Simulation summary

1. planar-constrained hexagonal h-AlN with 8.33% of the cations replaced by Mg and 8.33% by Hf, clamped to the wurtzite phase's (0001) plane at -2% biaxial strain, one quasi-random Al40Mg4Hf4N48 cell: DFT (PBEsol) (remark: not checked against measurements) relative energy with respect to the wurtzite film 439.7 meV per formula unit
2. planar-constrained hexagonal h-GaN with 16.7% of the cations replaced by Zn and 16.7% by Zr, clamped to the wurtzite phase's (0001) plane at +2% biaxial strain, one quasi-random Ga32Zn8Zr8N48 cell: DFT (PBEsol) (remark: not checked against measurements) relative energy with respect to the wurtzite film 260.1 meV per formula unit
3. planar-constrained hexagonal h-AlN with 16.7% of the cations replaced by Mg and 16.7% by Ti, clamped to the wurtzite phase's (0001) plane at +2% biaxial strain, one quasi-random Al32Mg8Ti8N48 cell: DFT (PBEsol) (remark: not checked against measurements) relative energy with respect to the wurtzite film 96.2 meV per formula unit
4. layered hexagonal ZnO alloyed with Be (25% of the cation sublattice), flat layers imposed, clamped to the wurtzite phase's (0001) plane at +3% biaxial strain, one quasi-random Zn36Be12O48 cell: DFT (PBEsol) (remark: not checked against measurements) relative energy with respect to the wurtzite film 157.8 meV per formula unit
5. layered hexagonal ZnO alloyed with Be (8.33% of the cation sublattice), flat layers imposed, clamped to the wurtzite phase's (0001) plane at -2% biaxial strain, one quasi-random Zn44Be4O48 cell: HSE06 on r2SCAN+rVV10 geometries (remark: not checked against measurements) relative energy with respect to the wurtzite film 328.4 meV per formula unit
6. layered hexagonal (held flat) AlN with Ca on 8.33% of the cation sites and Zr on 8.33% of the cation sites, clamped to the wurtzite phase's (0001) plane at +2% biaxial strain, one quasi-random Al40Ca4Zr4N48 cell: HSE06 on r2SCAN+rVV10 geometries (remark: not checked against measurements) relative energy with respect to the wurtzite film 234.1 meV per formula unit
7. planar-constrained hexagonal h-AlN with 8.33% of the cations replaced by Zn and 8.33% by Zr, clamped to the wurtzite phase's (0001) plane at -1% biaxial strain, one quasi-random Al40Zn4Zr4N48 cell: DFT (PBEsol) (remark: not checked against measurements) relative energy with respect to the wurtzite film 390.4 meV per formula unit
8. layered hexagonal (held flat) GaN with Ca on 8.33% of the cation sites and Ti on 8.33% of the cation sites, clamped to the wurtzite phase's (0001) plane at -2% biaxial strain, one quasi-random Ga40Ca4Ti4N48 cell: HSE06 on r2SCAN+rVV10 geometries (remark: not checked against measurements) relative energy with respect to the wurtzite film 568.2 meV per formula unit
9. layered hexagonal GaN alloyed with Lu (33.3% of the cation sublattice), flat layers imposed, clamped to the wurtzite phase's (0001) plane at -3% biaxial strain, one quasi-random Ga32Lu16N48 cell: DFT (r2SCAN) (remark: not checked against measurements) relative energy with respect to the wurtzite film 449.1 meV per formula unit